Formula	Case	Method	Remark	Core-level Mo 3d5/2 binding energy (from the Fermi level, calibrated to one measured line) [eV]	Core-level Mo 3d5/2 binding-energy shift (relative to the substrate's own line) [eV]
uncovered (110) face of molybdenum	surface Mo atom (bonded to 10 Mo, and to O of the adsorbate; 0.1 Å above the adsorbate-free surface's top heavy atom; one of 2 alike) beside intact adsorbed SiPh(OMe)3, surface coverage 0.65 nm⁻²	RPBE ΔSCF on r2SCAN+rVV10 geometries	its lab check passed, but had no case like this	227.81	-0.09